Se-doped layered hexagonal Zn₀.₆₇Mg₀.₃₃O, held flat, with Se on 4.17% of anion sites, zero pressure, one Zn₃₂Mg₁₆O₄₆Se₂ SQS
functional: r2SCAN+rVV10
effective coordination of Se atoms: 4.9
mean interatomic distance from Se to its bonded neighbors: 2.361 Å

zircon-type HfSiO₄, substitutional Sb on the Hf site, charge 0, spin 1/2, about D2d symmetry, nucleus: Hf with 8 O at 2.11 to 2.27 Å, 3.63 Å from the atom with the most spin, mean of 4 alike
functional: r2SCAN on HSE06 geometries
remark: this charge is never the stable one
Voronoi spin population of the atom: -0.001 electrons

transfer of one hydrogen atom from Si₃H₈* to the surface, leaving SiH₃SiHSiH₃*, on Cl-modified NiSi(111) (Ni/Si-terminated, 6.9 preadsorbed Cl/nm²), cell cross-section 1.16 nm^2
functional: harmonic transition-state theory on r2SCAN+rVV10//rev-vdW-DF2
remark: the same calculation in rev-vdW-DF2 missed its lab check on clean surfaces' barriers; an adsorbed state may be short-lived; no saddle was found on the path
log₁₀ of the forward rate constant k_f (s⁻¹) at 200 °C: 2.8
log₁₀ of the forward rate constant k_f (s⁻¹) at 300 °C: 4.5
log₁₀ of the forward rate constant k_f (s⁻¹) at 400 °C: 5.6

rutile GeO2 [P42/mnm], vacancy of Ge next to interstitial H, charge -3, Cs symmetry, local vibrational mode: the highest of 2, mainly a stretch of O-H
functional: r2SCAN meta-GGA
Δω_harm (H→D at the defect): -915.6 1/cm
H/D wavenumber ratio in the harmonic approximation on deuteration of the defect: 1.373
harmonic wavenumber shift Δν for ¹⁸O-for-¹⁶O substitution at one oxygen atom 0.99 Å from the defect's hydrogen: -11.1 1/cm

c-Si, Zn at a substitutional site complexed with a Co interstitial, charge 0, spin 1/2, about Cs symmetry, nucleus: Si with 3 Si at 2.33 to 2.37 Å, 1 Zn at 2.44 Å and 1 Co at 2.64 Å, 2.64 Å from the atom with the most spin, mean of 2 alike
functional: DD-PBE0 on HSE06 geometries
remark: the ground state is unsure; may be spin-contaminated; the isotropic part lacks core polarization
²⁹Si a_iso: -37.3 MHz
²⁹Si dipolar hyperfine coupling T (A∥ = a_iso + 2T): 2.81 MHz

hexagonal GaN, B interstitial, q = +1
functional: HSE06 (partly with r2SCAN force constants) + T-matrix
remark: not checked against measurements; the defect's scattering is probably a little low; a charged defect's resonance can depend on the cell's size
ν_res, lowest resonant scattering frequency of phonons, sharp or broad, from phase shifts: 4.1 THz

sapphire (Al₂O₃), substitutional Nb on the Al site, total spin moment of 1 μB in the +1 charge state and 2 μB in the 0 charge state
functional: HSE06 hybrid DFT
remark: such barriers missed their lab check, and real ones can be far lower
ΔE_b for electron capture, q = +1 (classical, from potential energy curves along the configuration coordinate): 1.01 eV
non-radiative electron-capture barrier by Marcus theory, starting from charge state +1: 1.03 eV

single Co adatom on Cu(100) with Ga in a quarter of its top layer
functional: DFT (PBEsol)
remark: not checked against measurements; the added element's arrangement is assumed
lowest hopping diffusion barrier: 0.822 eV
energy barrier for the exchange mechanism with a surface atom: 0.462 eV